First-principles data

MgGa₂Ge₂O₈ (Cmce, orthorhombic) by r2SCAN -> effective hole mass m_h* along the direction of largest mass 39.97 m_0, splitting between the top two valence bands at the VBM 0.02 eV, minimum interband spacing to the next-higher band over near-edge electron states 3.03 eV, minimum splitting between the top two valence bands near the VBM 0.00 eV, energy separation between the CBM and the opposite-spin conduction band edge 0.00 eV, absolute VBM offset between spin channels 0.00 eV
LiGaO2 (I-42d) by r2SCAN -> effective hole mass m_h* along the direction of largest mass 2.42 m_0, splitting between the top two valence bands at the VBM 0.00 eV, minimum interband spacing to the next-higher band over near-edge electron states 3.02 eV, minimum splitting between the top two valence bands near the VBM 0.00 eV, energy separation between the CBM and the opposite-spin conduction band edge 0.00 eV, absolute VBM offset between spin channels 0.00 eV
RbTlBr₃ (Fm3̄m, cubic) by r²SCAN+rVV10 -> effective hole mass m_h* along the direction of largest mass 0.48 m_0, splitting between the top two valence bands at the VBM 1.65 eV, minimum interband spacing to the next-higher band over near-edge electron states 4.12 eV, minimum splitting between the top two valence bands near the VBM 1.33 eV, energy separation between the CBM and the opposite-spin conduction band edge 0.00 eV, absolute VBM offset between spin channels 0.00 eV
ordered Ge₀.₅Si₀.₅ (P6̄m2, hexagonal) by r2SCAN -> effective hole mass m_h* along the direction of largest mass 0.53 m_0, hole DOS mass 0.57 m_0, splitting between the top two valence bands at the VBM 0.00 eV, minimum splitting between the top two valence bands near the VBM 0.00 eV, n-type N_v*K* 12.0
MgIn₂Se₄ (R3̄m, rhombohedral) by r2SCAN (remark: or more) -> effective hole mass m_h* along the direction of largest mass 50 m_0
ilmenite-type MgSnO₃ by r2SCAN -> effective hole mass m_h* along the direction of largest mass 3.31 m_0, splitting between the top two valence bands at the VBM 0.17 eV, minimum interband spacing to the next-higher band over near-edge electron states 3.20 eV, minimum splitting between the top two valence bands near the VBM 0.00 eV, energy separation between the CBM and the opposite-spin conduction band edge 0.00 eV, absolute VBM offset between spin channels 0.00 eV
LiBiOS (P4/nmm, tetragonal) by r²SCAN+rVV10 -> effective hole mass m_h* along the direction of largest mass 5.27 m_0, hole DOS mass 0.93 m_0, splitting between the top two valence bands at the VBM 0.05 eV, minimum splitting between the top two valence bands near the VBM 0.00 eV, average in-plane m_h* 0.10 m_0
montroydite (HgO) (Pnma, orthorhombic) by r2SCAN -> effective hole mass m_h* along the direction of largest mass 6.19 m_0, smallest vertical energy distance from the hole band to the next band near the VB edge 0.00 eV, minimum interband spacing to the next-higher band over near-edge electron states 1.22 eV
double perovskite Ba₂InSbO₆ by r2SCAN -> effective hole mass m_h* along the direction of largest mass 2.07 m_0, splitting between the top two valence bands at the VBM 0.00 eV, minimum vertical separation between the two lowest conduction bands near the CBM 3.80 eV, minimum splitting between the top two valence bands near the VBM 0.00 eV, energy separation between the CBM and the opposite-spin conduction band edge 0.00 eV, absolute VBM offset between spin channels 0.00 eV
Rb₂Sn₂O₃ (Pmmn, orthorhombic) by r²SCAN+rVV10 -> effective hole mass m_h* along the direction of largest mass 0.40 m_0, splitting between the top two valence bands at the VBM 0.97 eV, minimum interband spacing to the next-higher band over near-edge electron states 0.01 eV, minimum splitting between the top two valence bands near the VBM 0.86 eV, mean effective mass m* of the heavier charge carrier 0.48 m_0
ordered WSe₁.₅S₀.₅ (P6̄m2, hexagonal) by r2SCAN (remark: or more) -> effective hole mass m_h* along the direction of largest mass 50 m_0
BaPb₂S₃ (Immm, orthorhombic) by r²SCAN+rVV10 -> effective hole mass m_h* along the direction of largest mass 0.61 m_0, splitting between the top two valence bands at the VBM 0.62 eV, minimum interband spacing to the next-higher band over near-edge electron states 0.09 eV, minimum splitting between the top two valence bands near the VBM 0.52 eV, energy separation between the CBM and the opposite-spin conduction band edge 0.00 eV, absolute VBM offset between spin channels 0.00 eV